Al2SnSe4 [No. 87] / r2SCAN+rVV10 / average atomic basin volume of aluminum from Bader analysis: 6.0 Å3 / average atomic basin volume of tin from Bader analysis: 28.8 Å3 / average atomic basin volume of selenium from Bader analysis: 35.8 Å3
Sc2IrPt3Si4 [No. 115] / r²SCAN / formation energy per atom: -1.05 eV per atom
LiSc2Br6 [C2/c] / r2SCAN+rVV10 / formation energy per atom: -1.83 eV per atom
K5AlGe8 [No. 166] / r2SCAN shifted to the HSE06 gap / computed energy difference ΔE (absorption onset minus band gap): 0.11 eV / energy at which direct absorption first reaches 10 per micrometre: 1.90 eV / direct contribution to the absorption coefficient at 589 nm: 23 per μm / ideal solar cell efficiency η (thickness L = 0.5 μm, direct absorption): 26.3 %
AgGaI2Br2 [P1] / r2SCAN+rVV10 / principal component of the electric field gradient at the silver site: 1.17 ×10²¹ V/m² / η_Q(Ag): 0.75 / principal component of the electric field gradient at the gallium site: 0.68 ×10²¹ V/m² / η_Q(Ga): 0.41 / magnitude of C_Q(Ga): 2.82 MHz / highest Ga NQR frequency: 1.45 MHz
LaRhGe3 [No. 107] / r²SCAN / La 5d PDOS at E_F (states/eV/La atom): 0.25 / La 4f PDOS at E_F (states/eV/La atom): 0.099 / Rh 4d PDOS at E_F (states/eV/Rh atom): 0.33 / Ge 4s PDOS at E_F (states/eV/Ge atom): 0.044 / Ge 4p PDOS at E_F (states/eV/Ge atom): 0.22
PuHfF7 [P21] / r2SCAN shifted to the HSE06 gap / refractive index at 589 nm for light polarized at 26° to a: 1.49 / refractive index n along [010] at λ = 589 nm: 1.50 / index of refraction at 589 nm for light polarized 38° from the c-axis: 1.50
β-RbMnCl3·2H2O / r2SCAN+U / principal component of the electric field gradient at the rubidium site: 2.73 ×10²¹ V/m² / η_Q(Rb): 0.73 / magnitude of C_Q(Rb): 8.80 MHz / highest Rb NQR frequency: 4.78 MHz / principal component of the electric field gradient at the manganese site: -1.73 ×10²¹ V/m² / η_Q(Mn): 0.37
AuSnAs2 [No. 12] / r²SCAN / distance between nearest arsenic atoms: 2.47 angstrom / nearest-neighbour bond length d(Au–As): 2.55 angstrom / nearest-neighbour bond length d(Au–Sn): 2.91 angstrom
Ta2CoRh [P4/mmm] / r²SCAN / spectral reflectance R(λ) at 450 nm: 52 % / spectral reflectance R(λ) at 550 nm: 54 % / spectral reflectance R(λ) at 633 nm: 58 % / spectral reflectance R(λ) at 650 nm: 59 %
CuAgIn [No. 46] / r²SCAN / elastic tensor component C11: 146 GPa / elastic tensor component C12: 76.6 GPa / elastic tensor component C13: 58.4 GPa / elastic tensor component C22: 126 GPa / elastic tensor component C23: 75.9 GPa / elastic tensor component C33: 144 GPa
Na2S2O6 (sodium dithionate) [No. 162] / r²SCAN / magnitude of C_Q(S): 1.78 MHz / highest S NQR frequency: 0.892 MHz / principal component of the electric field gradient at the oxygen site: 12.7 ×10²¹ V/m² / η_Q(O): 0.23 / magnitude of C_Q(O): 7.85 MHz / highest O NQR frequency: 2.33 MHz